{"formula": "Ca2InBi5", "sg": "I4/mmm", "xc": "HSE06", "incompressibility [GPa]": 46}
{"formula": "C2N2O3", "sg": "Pnma", "xc": "HSE06+D3(BJ)", "atomic volume [Å³ per atom]": 14.8}
{"formula": "CoRhAs2", "sg": "Pmn2_1", "xc": "mBEEF", "formation energy [eV per atom]": -0.45}
{"formula": "K2SrZn2Se3S", "sg": "P1", "case": "P1 order with 41% unlike pairs", "xc": "SevenNet-0 (machine-learned potential)", "energy difference ΔE with respect to the Cm ordered configuration [meV per atom]": -4.110}